First-principles data

crystal  symmetry  system  theory  remark  result
clean Si(001)-(2×1)  -  reaction PH3(g) → PH2* + H* (dissociative adsorption) at facing atoms of two dimer rows (bare Si and bare Si), 2.36 nm² surface cell  r2SCAN+rVV10  this method missed its lab check on barriers; a state with two lone dangling bonds may have a lower, spin-polarized form  activation barrier from the adsorbed state 0.38 eV; ΔE_TS with reactants at infinite separation as reference -0.92 eV; reverse activation energy 1.28 eV
gas-phase ion-pair formation e⁻ + Zr(OMe)4(OH2) → Zr(OMe)4⁻ + H2O⁺ + e⁻  -  -  r2SCAN-D4//ωB97X-D3(BJ)  not checked against measurements  thermochemical threshold at 0 K 13.13 eV
gaseous W(NtBu)(NMe2)2  -  name: (tert-butylimido)bis(dimethylamido)tungsten  B2GP-PLYP-D3(BJ)//ωB97X-D3(BJ)  not checked against measurements  vertical ionization energy 5.62 eV; adiabatic ionisation potential (AIP) 5.60 eV; EA_adiab 0.10 eV; VDE of the anion 0.82 eV
monoclinic Ga1 In1 O4 Zn1  P2/m  Hᵢ-Oᵢ, Ga and Zn ordered in rows, charge -1, C1 but nearly Cs symmetry, local vibrational mode: the 2nd highest of 4 found about its light atoms, a bend or wag of H across its bond to O  r²SCAN  the defect has a further local mode, which wasn't calculated  harmonic frequency 831 cm^-1; harmonic vibrational frequency with ¹⁸O substituted for ¹⁶O at the defect O atom 825 cm^-1; harmonic vibrational frequency with one ¹⁶O atom 2.36 Å from the defect's O replaced by ¹⁸O 829 cm^-1
tetragonal La1 P2 Rh2  P4/nmm  geometry optimized at the r²SCAN level  HSE06 + Boltzmann transport with a constant mean free path  the same calculation in r2SCAN missed its lab check; so anisotropic that a polycrystal's value can lie far from the mean  single-band carrier concentration at 295 K from the absolute value of the mean R_H 1.58 ×10²² cm⁻³; μ_Hall/ℓ (T = 295 K, MFP ℓ in nm) 1.99 cm²/(V s)
Ru  P63/mmc  V on Ru's site  RPBE + defect scattering theory  -  direction-averaged residual resistivity per atomic percent in the dilute limit 2.21 μΩ cm per at.%
HCO on Cl-precovered Rh(111) (6.0 Cl/nm²)  -  surface cell area 1.01 nm²  optB88-vdW//rev-vdW-DF2  the same calculation in rev-vdW-DF2 missed its lab check on clean surfaces; an adsorbed state may be short-lived  shift in adsorption energy vs. the clean surface (positive if weaker) 0.26 eV
β-MoSi2  P6222  Sn on Si's site, with the pure elements as reservoirs  rev-vdW-DF2 with HSE06 band edges  an unsure finite-size correction; not checked against measurements  ΔH_f (E_F = E_VBM + E_g/2) 2.18 eV; most stable charge state with the Fermi level at midgap 0.00 e